Computed values

- a-SiO2 (4.1 OH/nm²), surface O atom (bonded to H and Si, and to B of the adsorbate; donating an H bond to O; 0.1 Å below the adsorbate-free surface's top heavy atom) beside intact adsorbed BH3, adsorbate coverage of 0.69 per nm²: PBEsol ΔSCF on r2SCAN+rVV10 geometries (remark: its lab check passed, but had no case like this; one small patch, and a learned potential made the glass; the surface is metastable, as it has a lower form; at best metastable, as a reacted form is lower) core-level O 1s binding energy (from the vacuum level of the adsorbate-free surface, calibrated to one measured line) 539.14 eV, core-level O 1s binding-energy shift (relative to the substrate's own line) 0.98 eV
- Pca2₁ HfO2 with 6.25% Sn on the cation sites, (111) thin film under 0% biaxial strain, one quasirandom Hf30Sn2O64 supercell: DFT-r2SCAN (remark: not checked against measurements) lattice constant a 5.257 Å, lattice constant b 5.024 Å, lattice constant c 5.059 Å
- c-Si, pair made of carbon in an interstitial position and substitutional zinc (C_i–Zn_Si), charge -1, spin 1/2, about C2v symmetry, nucleus: Zn with 1 C at 1.94 Å and 2 Si at 2.29 Å, part of the defect, 1.94 Å from the atom with the most spin: DFT-HSE06 (remark: a lower, rearranged state exists) quadrupole coupling eQVzz/h of ⁶⁷Zn 71.9 MHz, field-gradient asymmetry η 0.06, net spin on the atom (in its Voronoi cell) 0.007 electrons, net s spin on the atom (in its PAW sphere) -0.005 electrons, net p spin on the atom (in its PAW sphere) -0.005 electrons, net d spin on the atom (in its PAW sphere) 0.020 electrons
- rutile GeO2 [P42/mnm, No. 136], oxygen-site vacancy (VO), lowest-energy structure taken separately for each charge: DFT-r2SCAN (remark: not checked against measurements) relaxation volume (charge +2, Fermi level at the valence band top) 3.2 Å³, relaxation volume (charge +2, Fermi level at the conduction band bottom) 19.7 Å³, slope of the formation energy with tensile biaxial strain in the (001) plane (charge +2, Fermi level at the valence band top) -45 meV/%, slope of the formation energy with tensile strain under uniaxial stress along [100] (charge +2, Fermi level at the valence band top) -12 meV/%
- gas-phase reaction SnH(NMe2)3 → SnH(NMe2)2 + NMe2: a collision-limit estimate on ωB97M(2)//PBE0-D3(BJ) (remark: not checked against measurements) log10 of an upper bound on the high-pressure rate constant in s⁻¹ (200 °C) -7.8, log10 of an upper bound on the high-pressure rate constant in s⁻¹ (300 °C) -2.9, log10 of an upper bound on the high-pressure rate constant in s⁻¹ (400 °C) 0.6
- RhSi [Pnma, No. 62], (1 0 0) surface plane, outer planes as cut: Rh2/Si/Si/Rh2 at depths of 0.0/1.0/1.8/2.8 Å, axes: 5.6 × 3.1 × 6.4 Å: RPBE//rev-vdW-DF2 (remark: not checked against measurements) surface energy (at mid-range chemical potentials) 2.39 J/m²
- reaction Ta((CH3)3CN)(N(CH3)2)2(NH3)* → Ta((CH3)3CN)(N(CH3)2)2* + NH3* on N-terminated ε-TaN(10-11): rev-vdW-DF2 Ta-N distance in the transition state (breaking bond) 2.87 Å, magnitude of the transition state's imaginary frequency (rigid slab) 64 cm-1, net Bader charge on the adsorbate in the transition state -0.20 e, zero-point correction to the forward barrier -0.12 eV
- model ruthenium native oxide, disordered RuO2 on Ru(0001), OH density 3.8 per nm², reaction O-H* + MoOCl4 → O-MoOCl3* + HCl, lateral cell area: 1.57 nm²: r2SCAN+rVV10 (remark: its electronic state is in doubt; one patch of a glass that a learned potential made; other bonds change too) Bader charge of the reacting O atom at the transition state -0.99 e, Bader charge of the reacting H atom at the transition state 0.50 e, Bader charge of the reacting Mo atom at the transition state 2.34 e, Bader charge of the reacting Cl atom at the transition state -0.50 e
- wurtzite GaN, sodium dopant on a gallium site (NaGa), spin-polarized, total moment 2 μB at charge state 0 and 1 μB at charge state -1: DFT-HSE06 (remark: such values missed their lab check) relaxation energy (charge 0, from the geometry of charge -1) 0.47 eV, Huang Rhys factor (charge 0, from the geometry of charge -1) 11, effective phonon energy (charge 0, along the 0/-1 configuration coordinate) 33 meV, relaxation energy (charge -1, from the geometry of charge 0) 0.55 eV, Huang Rhys factor (charge -1, from the geometry of charge 0) 12, effective phonon energy (charge -1, along the 0/-1 configuration coordinate) 38 meV
- gas-phase reaction SiH2(NMe2)2 → Si(NMe2)2 + H2: r2SCAN-D4//PBE0-D3(BJ) reaction enthalpy at 298 K 138.7 kJ/mol
- a single Mo adatom on Mo(110) with Al in a quarter of its top layer: RPBE (remark: not checked against measurements; the added element's arrangement is assumed) hopping diffusion barrier in the easiest direction 1.254 eV
- Si-N bond breaking by acid hydrolysis (H3O⁺ in water, Si3N4 cluster model Si(NHSiH3)2(OH)-NHSiH3), associative pathway, 3 additional explicit waters, etchant concentration 1 mol/L: ωB97M-V/SMD//B3LYP-D4 (remark: this method missed its lab check; the change with temperature is unreliable; ωB97M-V's Si-N barriers are far below those from measured etch rates) Gibbs energy barrier at 80 °C (largest rise from the reactants or any minimum reached first) 58.2 kJ/mol, log10 of the Eyring rate per bond in s⁻¹ (80 °C, 1 mol/L of etchant) 4.3, Gibbs energy barrier at 160 °C (largest rise from the reactants or any minimum reached first) 73.8 kJ/mol, log10 of the Eyring rate per bond in s⁻¹ (160 °C, 1 mol/L of etchant) 4.1
- Al3Sc [Pm-3m], Na migration by the vacancy mechanism, on Al's site, paired with a vacancy of Al: PBEsol on r2SCAN geometries (remark: not checked against measurements; activation energies built on it missed their lab check) migration barrier (in all three dimensions) 1.03 eV, top of the highest hop in which the guest moves (above the lowest guest-vacancy pair) 0.25 eV
- sixfold-coordinated site on GaF3(01-12), reaction GaCl* + F* + SiCl4(g) → GaCl2* + SiFCl3(g) at a top Ga atom (originally bonded to 6 F), lateral cell area of 2.01 nm²: RPBE//r2SCAN+rVV10 (remark: not checked against measurements; a state may be metastable) reaction energy of the ligand's uptake 0.04 eV
- the gas-phase dissociative electron attachment e⁻ + SnMe2(vinyl) → SnMe2⁻ + C2H3: PBE0-D3(BJ)//ωB97X-D3(BJ) (remark: not checked against measurements) thermochemical threshold energy at 0 K 1.25 eV
- O vacancy near the interface of SiO2 on Si0.75Ge0.25(110) strained to Si, 0.9 Å deep in the a-SiO2 layer measured from interface 2, bonded to 2 Si: DFT-HSE06 (remark: one site in one model; shallow levels aren't counted) stable charge across the gap of Si0.75Ge0.25 0.00 e
- alpha-Al2O3 [R-3c, No. 167], platinum dopant on an aluminum site (PtAl): r2SCAN with HSE06 band edges (remark: spin-orbit coupling matters here, and is left out; less sure for a partly filled d or f shell; the carriers may be the host's own; a charge may not be stable; the host's gap may be too narrow) transition level above valence band (+2/+1) 0.56 eV, transition level below conduction band (+2/+1) 7.55 eV
- amorphous indium gallium zinc oxide with an atomic ratio of In:Ga:Zn = 1:1:2, O atom (bonded to 2 In and 1 Ga; 3.75 Å from the defect) at an O vacancy holding one H (charge -1; as H on metal; the missing O was bonded to 2 In and 2 Zn; nearest metals In at 1.7 Å, Zn at 1.9 Å, Zn at 2.0 Å, Zn at 2.6 Å and Zn at 3.3 Å): DFT-r2SCAN (remark: such values missed their lab check; a learned potential made the glass; it may ionize in a larger cell; metals trap two of the electrons, and in HSE06 such forms are almost never as stable as charge +1; includes a lasting rearrangement of the glass) quadrupole coupling C_Q of ¹⁷O 3.60 MHz, field-gradient asymmetry η 0.56
- cyclo[CH(CH(CH3)2)CH2CH2CH(CH3)CH2CH2] adsorbed on Ru(10-11): optB88-vdW//rev-vdW-DF2 (remark: the same calculation in rev-vdW-DF2 missed its lab check) adsorption energy (negative if bound) -1.39 eV, formation energy (against CH4(g) and H2(g)) 4.85 eV
- thermal ALD of Ni2Si on Ni-terminated δ-Ni2Si(100) (b < a < c setting) using a Ni(PF3)4/SiHCl3/H2 pulse sequence, doses: 10 Pa for 2 s then 100 Pa for 10 s then 100 Pa for 10 s, with 5 s purges: a mean-field microkinetic model on RPBE//rev-vdW-DF2 (worse than guessing on published processes) (remark: this model missed its lab check; growth from the precursor alone may be false; etching; that may be false, as this functional puts deposition too far uphill; the amount may depend on the film's assumed reach; etching may be this functional's error) net Ni growth per cycle (400 °C) -10 atoms/nm², net Si growth per cycle (400 °C) -5.0 atoms/nm²
- a-HfO2 surface covered with fluorine at 6.7 atoms/nm², reaction F* + SiMe3(NMe2) → NMe2* + SiMe3F (SiMe3(NMe2) = (dimethylamino)trimethylsilane), 1.19 nm² supercell, gas pressure 10 Pa: transition-state theory on rev-vdW-DF2//r2SCAN+rVV10 (remark: this method missed its lab check on sticking probabilities; one patch of a glass that a learned potential made; the slab has a lower form) Arrhenius activation energy of the reaction from the adsorbed state (250 °C) 1.49 eV, log10 of the rate constant of the reaction from the adsorbed state in s⁻¹ (250 °C) -1.5, log10 of the reverse rate constant in s⁻¹ (250 °C) 6.1, log10 of the reaction probability per collision (250 °C) -9.9
- In-doped ZnO (P63mc, 2.78% of Zn sites substituted, 1.2×10²¹ cm⁻³), periodic neutral impurities, r2SCAN lattice of the undoped host, spin-orbit coupling neglected: TASK on r2SCAN geometries (remark: not checked against measurements) number of free electrons per dopant 1
- CF4 adsorbed on the clean m-ZrO2(-111) surface, undissociated, 0.75 molecules/nm²: RPBE-D3//r2SCAN+rVV10 (remark: not checked against measurements) adsorption energy (negative if bound) -0.13 eV
- CH3CH2I* on Cu(111): RPBE//rev-vdW-DF2 (remark: the same calculation in rev-vdW-DF2 missed its lab check) adsorption energy (negative if bound) 0.15 eV, formation energy (against CH4(g), HI(g) and H2(g)) 1.61 eV